formula; space group; case; functional; remark; result
LuMoO4; C2/c, #15; -; HSE; -; highest spin magnetic moment among all atomic sites 0.566 Bohr magnetons
LaNb2Al4; I4/mmm, #139; (100) surface plane, 14.0 Å thick film; HSE03; -; workfunction 4.27 eV
MnFe2Ni3; Amm2, #38; (110) surface plane, 6.1 Å thick film; r²SCAN; -; "D(E) averaged from about 0.2 eV below to about 0.2 eV above EF 0.632 states/eV per atom; spin polarization ratio near the Fermi energy -60.78 %; highest spin magnetic moment among all atomic sites 4.028 Bohr magnetons"
ordered Zr2CuAuAl0.5Ga1.5; Cmm2, #35; -; r2SCAN0; doubtful: the k-mesh, or the interpolation on it, may be too coarse; calculated band-gap energy 0.40 eV
FeIr2; C2/m, #12; (100) surface plane, 9.3 Å thick film; HSE12s; "not the ground state; doubtful"; workfunction 4.77 eV
dittmarite-type KH2MnPO5; -; (100) surface plane, 5.7 Å thick film; HSE; not the ground state; ionization energy 5.69 eV
Ca5Ir3S6O6; P-62m; -; PBEsol+SOC; -; net spin moment 0.13 μB/atom
NbNi2; Cmcm; -; r²SCAN; -; D(E) averaged from about 0.2 eV below to about 0.2 eV above EF 0.584 states/eV per atom